Simulation summary

When the reaction Al(CH3)3(g) → Al(CH3)2* + CH3* (dissociative adsorption) at the two atoms of one dimer (bare Si and bare Si) on otherwise chlorine-terminated Si(001)-2×1 surface (2.36 nm² cell) is calculated with r2SCAN+rVV10 (remark: not checked against measurements), the relative energy of the product (non-interacting reactants taken as zero) is -2.95 eV.